DFT results

Crystal; Case; Method; Remark; Initial-state contribution to the Ga 1s binding energy shift from the average over Ga atoms in the defect-free film [eV]; Initial-state gallium 1s core-electron binding energy minus that of the same atom without the defect [eV]
amorphous In-Ga-Zn-O (In:Ga:Zn = 1:1:4); "Ga atom (bonded to 4 O; 3.86 Å from the defect) (the higher in shift of 2 such) at an O vacancy with one H 3.0 Å away (charge -1; as H on metal; the missing O was bonded to 1 In and 2 Zn; the metals nearest to the vacant site are In at 1.5 Å, Zn at 1.7 Å, Zn at 2.6 Å, Ga at 3.1 Å and Zn at 3.1 Å)"; r²SCAN; "not checked against measurements; a learned potential made the glass; metals trap two of the electrons, and in HSE06 such forms are almost never as stable as charge +1; without the cell's charged background, about 0.2 eV higher per unit of positive charge; with the core hole its sign may differ"; 0.42; -0.03
amorphous In-Ga-Zn-O (In:Ga:Zn = 1:2:1); "Ga atom (bonded to 5 O; 3.34 Å from the defect) at an O vacancy holding one H (charge +1; as H on metal; the missing O was bonded to 2 In, 1 Ga and 1 Zn; nearest metals Zn at 2.0 Å, In at 2.2 Å, In at 2.3 Å, Ga at 2.5 Å and In at 3.3 Å)"; r²SCAN; "not checked against measurements; a learned potential made the glass; without the cell's charged background, about 0.2 eV higher per unit of positive charge; with the core hole its sign may differ"; -0.02; 0.11
a-In-Ga-O (cation ratio In:Ga = 3:1); "Ga atom (bonded to 4 O; 3.25 Å from the defect) at interstitial H (charge -1; as H on metal; nearest metals Ga at 1.7 Å, In at 2.3 Å, Ga at 2.9 Å, Ga at 3.2 Å and In at 3.3 Å)"; r²SCAN; "not checked against measurements; a learned potential made the glass; usually not the lowest form at this charge; without the cell's charged background, about 0.2 eV higher per unit of positive charge; with the core hole its sign may differ"; -0.03; 0.01
amorphous In-Ga-Zn-O (In:Ga:Zn = 2:3:1); "Ga atom (bonded to 5 O; 3.20 Å from the defect) at interstitial H (charge -1; as a hydroxyl; nearest metals Ga at 2.4 Å, Zn at 2.6 Å, In at 2.8 Å, Ga at 3.0 Å and Ga at 3.1 Å)"; r²SCAN; "not checked against measurements; a learned potential made the glass; metals trap two of the electrons, and in HSE06 such forms are almost never as stable as charge +1; includes a lasting rearrangement of the glass; without the cell's charged background, about 0.2 eV higher per unit of positive charge; with the core hole its sign may differ"; 0.37; -0.13
amorphous In-Ga-Zn-O (In:Ga:Zn = 1:4:1); "Ga atom (bonded to 4 O; 3.82 Å from the defect) at an O vacancy (charge 0; the missing O was bonded to 1 In, 1 Ga and 1 Zn; nearest metals Ga at 1.5 Å, In at 1.8 Å, Zn at 2.5 Å, Ga at 3.3 Å and Ga at 3.5 Å)"; r²SCAN; "not checked against measurements; a learned potential made the glass; with the core hole its sign may differ"; -0.11; -0.21
a-Ga-Zn-O (cation ratio Ga:Zn = 1:1); "Ga atom (bonded to 4 O; to 5 O without the defect; 2.10 Å from the defect) at an O vacancy (charge +2; the missing O was bonded to 1 Ga and 3 Zn; nearest metals Ga at 2.1 Å, Zn at 2.7 Å, Zn at 2.8 Å, Zn at 2.9 Å and Ga at 3.2 Å)"; r²SCAN; "not checked against measurements; a learned potential made the glass; includes a lasting rearrangement of the glass; without the cell's charged background, about 0.2 eV higher per unit of positive charge; with the core hole its sign may differ"; 0.21; 0.30
amorphous In-Ga-Zn-O (In:Ga:Zn = 2:1:1); "Ga atom (bonded to 5 O; 3.08 Å from the defect) at an O vacancy holding one H (charge +1; as H on metal; the missing O was bonded to 3 In; nearest metals In at 1.9 Å, In at 2.1 Å, In at 2.3 Å, In at 3.1 Å and Ga at 3.3 Å)"; r²SCAN; "not checked against measurements; a learned potential made the glass; without the cell's charged background, about 0.2 eV higher per unit of positive charge; with the core hole its sign may differ"; 0.39; 0.20
amorphous InGaZnO4 of low density (5.53 g/cm³); "Ga atom (bonded to 4 O; 3.93 Å from the defect) at two interstitial H from a split H2 (charge 0; as one H on metal and a hydroxyl; the metals nearest to either H are Zn at 1.7 Å, Zn at 1.7 Å, Zn at 2.3 Å, Ga at 2.4 Å and Ga at 2.6 Å)"; r²SCAN; "not checked against measurements; a learned potential made the glass; with the core hole its sign may differ"; -0.01; -0.16
a-Ga-Zn-O (cation ratio Ga:Zn = 1:2); "Ga atom (bonded to 4 O; 3.30 Å from the defect) at interstitial H (charge -1; as a hydroxyl; nearest metals Zn at 2.4 Å, Zn at 2.4 Å, Zn at 2.7 Å, Zn at 2.9 Å and Ga at 3.3 Å)"; r²SCAN; "not checked against measurements; a learned potential made the glass; metals trap two of the electrons, and in HSE06 such forms are almost never as stable as charge +1; includes a lasting rearrangement of the glass; without the cell's charged background, about 0.2 eV higher per unit of positive charge; with the core hole its sign may differ"; -0.05; -0.05
amorphous Ga-Zn oxide (Ga:Zn = 5:1); "Ga atom (bonded to 4 O; 2.46 Å from the defect) at interstitial H (charge +1; as a hydroxyl; nearest metals Ga at 2.4 Å, Ga at 2.5 Å, Ga at 2.5 Å, Zn at 3.0 Å and Ga at 3.1 Å)"; r²SCAN; "not checked against measurements; a learned potential made the glass; without the cell's charged background, about 0.2 eV higher per unit of positive charge; with the core hole its sign may differ"; 0.16; 0.53
Ga2O3 in the amorphous state; "Ga atom (neighbours O at 1.83, 1.92 and 1.96 Å; H at 1.51 Å; nearest metal Ga at 2.85 Å; 1.51 Å from the defect) at interstitial H (charge -1; as H on metal; nearest metals Ga at 1.5 Å, Ga at 2.4 Å, Ga at 3.1 Å, Ga at 3.2 Å and Ga at 3.3 Å)"; r²SCAN; "not checked against measurements; a learned potential made the glass; usually not the lowest form at this charge; without the cell's charged background, about 0.2 eV higher per unit of positive charge; with the core hole its sign may differ"; -0.46; -0.61
amorphous In-Ga-Zn-O (In:Ga:Zn = 1:3:6); "Ga atom (bonded to 5 O; 3.46 Å from the defect) at an O vacancy (charge 0; the missing O was bonded to 4 Zn; nearest metals Zn at 1.6 Å, Zn at 1.8 Å, Zn at 1.9 Å, Zn at 2.6 Å and Ga at 3.5 Å)"; r²SCAN; "not checked against measurements; a learned potential made the glass; with the core hole its sign may differ"; -0.16; 0.05
amorphous In-Ga-Zn-O (In:Ga:Zn = 2:1:2); "Ga atom (bonded to 4 O; to 5 O without the defect; 3.87 Å from the defect) at interstitial H (charge +1; as a hydroxyl; nearest metals Zn at 2.5 Å, In at 2.7 Å, Zn at 2.7 Å, In at 2.8 Å and In at 3.5 Å)"; r²SCAN; "not checked against measurements; a learned potential made the glass; includes a lasting rearrangement of the glass; without the cell's charged background, about 0.2 eV higher per unit of positive charge; with the core hole its sign may differ"; 0.17; 0.21
a-In-Ga-O (cation ratio In:Ga = 2:1); "Ga atom (bonded to 4 O; 3.27 Å from the defect) at an O vacancy holding one H (charge -1; as H on metal; the missing O was bonded to 4 In; nearest metals In at 2.0 Å, In at 2.2 Å, In at 2.4 Å, In at 2.6 Å and Ga at 3.4 Å)"; r²SCAN; "not checked against measurements; a learned potential made the glass; it may ionize in a larger cell; metals trap two of the electrons, and in HSE06 such forms are almost never as stable as charge +1; includes a lasting rearrangement of the glass; without the cell's charged background, about 0.2 eV higher per unit of positive charge; with the core hole its sign may differ"; -0.03; 0.15
amorphous In-Ga-Zn-O (In:Ga:Zn = 5:1:6); "Ga atom (bonded to 4 O; 3.09 Å from the defect) at interstitial H (charge -1; as a hydroxyl; nearest metals Zn at 2.4 Å, Zn at 2.4 Å, In at 2.6 Å, In at 2.7 Å and Ga at 3.1 Å)"; r²SCAN; "not checked against measurements; a learned potential made the glass; it may ionize in a larger cell; metals trap two of the electrons, and in HSE06 such forms are almost never as stable as charge +1; without the cell's charged background, about 0.2 eV higher per unit of positive charge; with the core hole its sign may differ"; 0.01; 0.02
amorphous In-Ga oxide (In:Ga = 1:5); "Ga atom (bonded to 4 O; 3.43 Å from the defect) at interstitial H (charge -1; as a hydroxyl; nearest metals Ga at 2.4 Å, Ga at 2.5 Å, Ga at 2.5 Å, Ga at 2.7 Å and Ga at 2.8 Å)"; r²SCAN; "not checked against measurements; a learned potential made the glass; metals trap two of the electrons, and in HSE06 such forms are almost never as stable as charge +1; without the cell's charged background, about 0.2 eV higher per unit of positive charge; with the core hole its sign may differ"; 0.15; -0.15
amorphous In-Ga-Zn-O (In:Ga:Zn = 3:2:1); "Ga atom (bonded to 4 O; 3.80 Å from the defect) at an O vacancy (charge 0; the missing O was bonded to 3 In; nearest metals In at 1.7 Å, In at 2.0 Å, In at 2.3 Å, Ga at 3.0 Å and Ga at 3.5 Å)"; r²SCAN; "not checked against measurements; a learned potential made the glass; with the core hole its sign may differ"; -0.23; -0.05
a-In-Ga-O (cation ratio In:Ga = 1:2); "Ga atom (bonded to 5 O; 2.64 Å from the defect) at an O vacancy holding two H (charge +2; as one H on metal and a hydroxyl; the missing O was bonded to 3 Ga; nearest metals Ga at 1.8 Å, Ga at 2.3 Å, Ga at 2.7 Å, Ga at 3.0 Å and Ga at 3.0 Å)"; r²SCAN; "not checked against measurements; a learned potential made the glass; without the cell's charged background, about 0.2 eV higher per unit of positive charge; with the core hole its sign may differ"; 0.08; 0.35
a-Ga-Zn-O (cation ratio Ga:Zn = 2:1); "Ga atom (bonded to 4 O; 3.74 Å from the defect) at an O vacancy with one H 4.1 Å away (charge -1; as H on metal; the missing O was bonded to 2 Ga and 1 Zn; the metals nearest to the vacant site are Zn at 1.3 Å, Ga at 1.4 Å, Ga at 2.5 Å, Ga at 3.3 Å and Ga at 3.7 Å)"; r²SCAN; "not checked against measurements; a learned potential made the glass; metals trap two of the electrons; includes a lasting rearrangement of the glass; without the cell's charged background, about 0.2 eV higher per unit of positive charge; with the core hole its sign may differ"; -0.07; 0.13
a-Ga-Zn-O (cation ratio Ga:Zn = 1:5); "Ga atom (bonded to 4 O; 3.07 Å from the defect) at interstitial H (charge -1; as H on metal; nearest metals Zn at 1.7 Å, Zn at 1.8 Å, Zn at 2.9 Å, Zn at 3.0 Å and Ga at 3.1 Å)"; r²SCAN; "not checked against measurements; a learned potential made the glass; usually not the lowest form at this charge; without the cell's charged background, about 0.2 eV higher per unit of positive charge; with the core hole its sign may differ"; -0.24; -0.09
a-In-Ga-O (cation ratio In:Ga = 1:1); "Ga atom (bonded to 4 O; 3.90 Å from the defect) at an O vacancy holding one H (charge +1; as H on metal; the missing O was bonded to 1 In and 2 Ga; nearest metals Ga at 1.6 Å, In at 2.1 Å, Ga at 2.1 Å, In at 3.5 Å and Ga at 3.7 Å)"; r²SCAN; "not checked against measurements; a learned potential made the glass; without the cell's charged background, about 0.2 eV higher per unit of positive charge; with the core hole its sign may differ"; 0.24; 0.00
amorphous In-Ga-Zn oxide (In:Ga:Zn = 1:3:2); "Ga atom (bonded to 4 O; 3.44 Å from the defect) at an O vacancy holding one H (charge +1; as H on metal; the missing O was bonded to 3 Ga; nearest metals Ga at 1.8 Å, Ga at 1.8 Å, Ga at 3.3 Å, Ga at 3.4 Å and Ga at 3.4 Å)"; r²SCAN; "not checked against measurements; a learned potential made the glass; without the cell's charged background, about 0.2 eV higher per unit of positive charge; with the core hole its sign may differ"; -0.09; -0.14
amorphous In-Ga-Zn-O (In:Ga:Zn = 2:1:3); "Ga atom (bonded to 4 O; 2.97 Å from the defect) at an O vacancy (charge +2; the missing O was bonded to 1 Ga and 3 Zn; nearest metals Zn at 2.3 Å, Zn at 2.4 Å, Zn at 2.6 Å, Ga at 3.0 Å and Zn at 3.4 Å)"; r²SCAN; "not checked against measurements; a learned potential made the glass; without the cell's charged background, about 0.2 eV higher per unit of positive charge; with the core hole its sign may differ"; -0.10; 0.10
amorphous In-Ga-Zn-O (In:Ga:Zn = 3:1:1); "Ga atom (bonded to 4 O; 3.92 Å from the defect) at an O vacancy (charge 0; the missing O was bonded to 4 In; nearest metals In at 1.8 Å, In at 2.1 Å, In at 2.4 Å, In at 2.6 Å and In at 3.8 Å)"; r²SCAN; "not checked against measurements; a learned potential made the glass; with the core hole its sign may differ"; 0.46; 0.09